DFT results

## β-Si₃N₄(0001) (surface coverage per nm²: 6.0 Cl, 6.0 NH), (cyclopentadienyl)tris(dimethylamido)hafnium adsorbed, supercell area of 1.50 nm²
r2SCAN+rVV10 results
shortest H–Cl distance between the molecule and the surface (H in the molecule, Cl in the surface): 2.80 angstrom
Bader charge of the adsorbate: 0.01 e

## amorphous SiO2 with 4.1 OH per nm², carrying the product of O-H* + WCl5 → O-WCl4* + HCl, H2 adsorbed, 1.45 nm² cell
r2SCAN+rVV10 results
remark: one patch of a glass that a learned potential made; the precursor's own reaction is doubtful; the slab has a lower form
shortest H–Cl distance between the molecule and the surface (H in the molecule, Cl in the surface): 3.14 angstrom
Bader charge of the adsorbate: 0.00 e

## chlorinated monoclinic HfO2(-111), with 2.3 terminal Cl and 6.9 bridging Cl per nm², bis(ethylbenzene)molybdenum adsorbed, 1.31 nm² cell
r2SCAN+rVV10 results
remark: an electron probably moves on adsorption; includes the strain of a crowded layer
shortest H–Cl distance between the molecule and the surface (H in the molecule, Cl in the surface): 2.76 angstrom
Bader charge of the adsorbate: 0.35 e